YAlGe (space group Cmcm), (010) surface, 5.2 Å film; PBEsol; surface energy 1.36 J/m2
MgCuAl2 (space group Cmcm), (001) surface, 10.6 Å film; PBEsol; surface energy 1.59 J/m2
NiAgCu4 (space group Cm), (010) surface, 3.7 Å film; MACE-MPA-0 (machine-learned potential); surface energy 1.27 J/m2
BiVN2F2 (space group Cmmm), (010) surface, 11.3 Å film; MACE-MPA-0 (machine-learned potential); surface energy 0.11 J/m2
ordered Sc0.5In0.5N (space group P4/mmm), (110) surface, 9.1 Å film; PBEsol; surface energy 1.04 J/m2
Ga2Al2SiO8 (space group C2/m), (001) surface, 7.5 Å film; MACE-MPA-0+D3(BJ) (machine-learned potential); surface energy 1.58 J/m2
MgSc2Ga2 (space group P4/mbm), (100) surface, 3.6 Å film; PBEsol; surface energy 1.52 J/m2
stishovite (SiO2), (110) surface, 9.0 Å film; MACE-MPA-0+D3(BJ) (machine-learned potential); surface energy 1.59 J/m2; vs measured: SiO2 (phase not stated): mean surface energy 0.307 J/m² (silica)
Tl (space group P63/mmc), (11-20) surface, 10.3 Å film; r²SCAN (remark: doubtful: it includes the strain energy of another functional's geometry); surface energy 0.39 J/m2; vs measured: Tl (phase not stated): mean surface energy 0.562 J/m² (525 to 559 K)
RuPdSi2 (space group P2_1), (001) surface, 4.7 Å film; PBEsol; surface energy 1.43 J/m2
rock-salt ScP, (001) surface, 10.6 Å film; PBE; surface energy 0.75 J/m2
L12 PtNi3 (space group Pm-3m), (111) surface, 6.3 Å film; PET-OMat-S (machine-learned potential); surface energy 1.85 J/m2